Simulation summary

r²SCAN+U shifted to the HSE06 gap predicts that LaMo(PO4)2 in P-3m1 has a refractive index at long wavelengths of 1.82, an electronic permittivity of 3.31, a refractive index at 589 nm of 1.85, a birefringence at long wavelengths of 0.050, a birefringence at 589 nm of 0.052 and a Abbe number of 36. r²SCAN+rVV10 shifted to the HSE06 gap gives the cobalt iron sulfide CoFeS2 in Aem2 a refractive index at long wavelengths of 3.26, an electronic permittivity of 10.6, a refractive index at 589 nm of 3.95, a birefringence at long wavelengths of 1.234, a birefringence at 589 nm of 1.914 and an onset of direct absorption at 1 per μm of 1.90 eV.